First-principles data

Mn7InN2 (P4/mmm, #123) / r²SCAN+DMFT at 600 K with no U on the anions and a fixed double counting, paramagnetic, from the conductivity under 0.5 eV / plasma energy of the conductivity under 0.5 eV by DMFT: 3.23 eV
MnSi2O6 (P4_2/mnm, #136) / r²SCAN+U / formation energy: -2.59 eV/atom
ordered Ga0.5Al0.5P (P-4m2, #115) / r²SCAN+rVV10 / magnetic moment: 0.00 μB/atom
Sr2Bi2O2Te3 (C2/m, #12) / r²SCAN / calculated band gap: 1.14 eV
ZrTi2Sb (Cmcm, #63) / r²SCAN / density: 6.41 g/cm³ / energy above competing phases: -30 meV/atom / cohesive energy: 4.98 eV/atom / states at Fermi level: 0.51 per eV per atom
LiCoAlF6 (P42nm) / r²SCAN+U / shear modulus: 43 GPa / Young's modulus: 112 GPa
MnCuSb2 (P-3m1, #164) / r²SCAN / magnetic moment: 0.00 μB/atom
(10-12)-oriented LuCo3Be2 surface (P6/mmm, #191) / r²SCAN / work function: 3.94 eV